Simulation summary

Compound; Space group; Case; Functional; Magnetization M [μB/atom]
tetragonal Cu1 Mg14 Mn1 O16; P4/mmm; -; DFT (PBE); 0.1
tetragonal Ca2 Cl2 Fe1 O2; I4/mmm; -; DFT (PBEsol); 0.5
monoclinic Fe1 Pb2 Si2 Ta1; C2/m; -; DFT (PBE); 0.4
TiV2NbO8; Cmm2; +3% shear strain between [001] and [100]; DFT (PBE); 0.2